{"compound": "WLuBa2O6 (110) surface", "space_group": "Fm-3m", "system": "film thickness 11.7 Å", "method": "r2SCAN", "specific surface energy [J/m²]": 1.3}
{"compound": "PtPdCaGe2 (100) surface", "space_group": "P4/nmm", "system": "film thickness 6.5 Å", "method": "r2SCAN", "specific surface energy [J/m²]": 1.0}
{"compound": "NbAu2Ag", "space_group": "R3m", "system": "(11-20) surface, 5.8 Å film", "method": "HSE06", "remark": "doubtful: it includes the strain energy of another functional's geometry", "specific surface energy [J/m²]": 1.3}
{"compound": "In2Ni6C (111) surface", "space_group": "Fm-3m", "system": "film thickness 13.0 Å", "method": "PBEsol", "specific surface energy [J/m²]": 1.5}
{"compound": "Al5ZrSc2 (100) surface", "space_group": "I4/mmm", "system": "film thickness 6.1 Å", "method": "HSE06", "remark": "doubtful: it includes the strain energy of another functional's geometry", "specific surface energy [J/m²]": 1.5}
{"compound": "CaSb (10-10) surface", "space_group": "P6_3/mmc", "system": "film thickness 12.3 Å", "method": "revTPSS", "remark": "doubtful: it includes the strain energy of another functional's geometry", "specific surface energy [J/m²]": 0.5}
{"compound": "SrLi2AsH (100) surface", "space_group": "Cmcm", "system": "film thickness 4.2 Å", "method": "r2SCAN", "specific surface energy [J/m²]": 0.7}
{"compound": "Al2Cu2Pt (11-20) surface", "space_group": "P3m1", "system": "film thickness 4.1 Å", "method": "PBEsol", "specific surface energy [J/m²]": 1.5}
{"compound": "Li2O (001) surface", "space_group": "P4_2/mnm", "system": "film thickness 13.8 Å", "method": "r2SCAN", "specific surface energy [J/m²]": 1.3}
{"compound": "AlRuNbMg (110) surface", "space_group": "F-43m", "system": "film thickness 8.8 Å", "method": "r2SCAN", "specific surface energy [J/m²]": 2.0}
{"compound": "CsPtF6", "space_group": "R-3m", "system": "(11-20) surface, 8.0 Å film", "method": "HSE06", "remark": "doubtful: it includes the strain energy of another functional's geometry", "specific surface energy [J/m²]": 0.0}
{"compound": "Sc4YN5 (100) surface", "space_group": "I4/m", "system": "film thickness 10.8 Å", "method": "LDA", "remark": "doubtful: it includes the strain energy of another functional's geometry", "specific surface energy [J/m²]": 1.9}
{"compound": "MgLaRhSi2", "space_group": "I-4m2", "system": "(100) surface, 6.2 Å film", "method": "HSE06", "remark": "doubtful: it includes the strain energy of another functional's geometry", "specific surface energy [J/m²]": 1.5}
{"compound": "PdMgSr (100) surface", "space_group": "Pnma", "system": "film thickness 15.0 Å", "method": "PET-MAD-S 1.6 (machine-learned potential)", "specific surface energy [J/m²]": 0.9}
{"compound": "OsK2Br6 (001) surface", "space_group": "C2/m", "system": "film thickness 17.8 Å", "method": "PET-OMat-S (machine-learned potential)", "specific surface energy [J/m²]": 0.0}
{"compound": "MgIn2", "space_group": "Cm", "system": "(010) surface, 8.4 Å film", "method": "PET-OMAD-S (machine-learned potential)", "specific surface energy [J/m²]": 0.5}
{"compound": "MoTa3 (110) surface", "space_group": "Fm-3m", "system": "film thickness 4.6 Å", "method": "HSE06", "remark": "doubtful: it includes the strain energy of another functional's geometry", "specific surface energy [J/m²]": 2.7}
{"compound": "Sr2PdAg", "space_group": "P21/m", "system": "(010) surface, 6.9 Å film", "method": "PET-OMat-S (machine-learned potential)", "specific surface energy [J/m²]": 0.5}
{"compound": "ZnCd3S3Te (11-20) surface", "space_group": "P3m1", "system": "film thickness 6.2 Å", "method": "r2SCAN+SOC", "remark": "doubtful: it includes the strain energy of another functional's geometry", "specific surface energy [J/m²]": 0.3}
{"compound": "LiCaSb", "space_group": "Pnma", "system": "(001) surface, 4.1 Å film", "method": "WC", "specific surface energy [J/m²]": 0.8}
{"compound": "Pt2Ni3", "space_group": "I4/mmm", "system": "(101) surface, 7.9 Å film", "method": "r2SCAN", "specific surface energy [J/m²]": 2.2}
{"compound": "D019 SnTi3 (10-10) surface", "system": "film thickness 5.1 Å", "method": "HSEsol", "remark": "doubtful: it includes the strain energy of another functional's geometry", "specific surface energy [J/m²]": 1.9}
{"compound": "PdRh2 (0001) surface", "space_group": "P-3m1", "system": "film thickness 6.6 Å", "method": "WC", "remark": "doubtful: it includes the strain energy of another functional's geometry", "specific surface energy [J/m²]": 2.6}
{"compound": "AgRh2Sr6 (11-20) surface", "space_group": "P-31m", "system": "film thickness 3.7 Å", "method": "SevenNet-0 (machine-learned potential)", "specific surface energy [J/m²]": 0.4}
{"compound": "BiLaBa (100) surface", "space_group": "I4/mmm", "system": "film thickness 7.4 Å", "method": "r2SCAN+D4+SOC", "remark": "doubtful: it includes the strain energy of another functional's geometry", "specific surface energy [J/m²]": 0.7}
{"compound": "NiIr3 (110) surface", "space_group": "P4/mmm", "system": "film thickness 7.6 Å", "method": "WC", "remark": "doubtful: it includes the strain energy of another functional's geometry", "specific surface energy [J/m²]": 3.2}
{"compound": "GaSc4GeC2 (11-20) surface", "space_group": "P-6m2", "system": "film thickness 4.9 Å", "method": "r2SCAN+SOC", "remark": "doubtful: it includes the strain energy of another functional's geometry", "specific surface energy [J/m²]": 1.5}
{"compound": "Al2GaN3 (10-10) surface", "space_group": "P31m", "system": "film thickness 9.4 Å", "method": "HSE06", "remark": "doubtful: it includes the strain energy of another functional's geometry", "specific surface energy [J/m²]": 2.2}
{"compound": "BaPd2Al5", "space_group": "Immm", "system": "(010) surface, 11.0 Å film", "method": "PBEsol", "specific surface energy [J/m²]": 1.3}
{"compound": "Ti2NbC3 (10-10) surface", "space_group": "P-3m1", "system": "film thickness 5.3 Å", "method": "PET-OMAD-S (machine-learned potential)", "specific surface energy [J/m²]": 4.0}
{"compound": "AlCuNiNb (110) surface", "space_group": "F-43m", "system": "film thickness 10.6 Å", "method": "optB86b-vdW", "remark": "doubtful: it includes the strain energy of another functional's geometry", "specific surface energy [J/m²]": 2.0}
{"compound": "ScGeO (100) surface", "space_group": "P4/nmm", "system": "film thickness 3.7 Å", "method": "r2SCAN", "specific surface energy [J/m²]": 0.9}